{"formula": "isolated slab with 6 metal-atom layers built from bulk P21/c ZrO2 in the (001) orientation", "case": "2×1, no adsorbates, 2 Sc_Zr + 1 V_O / 54 Å², dopants mid-film", "xc": "LDA on r2SCAN+rVV10 geometries", "remark": "not checked against measurements; the doped film is only metastable; includes a rearrangement of a face", "solution energy (taking up bixbyite Sc2O3 and giving off monoclinic ZrO2) [eV per Sc]": 0.658, "magnitude of the change on doping in the vacuum-level step [eV]": 0.23}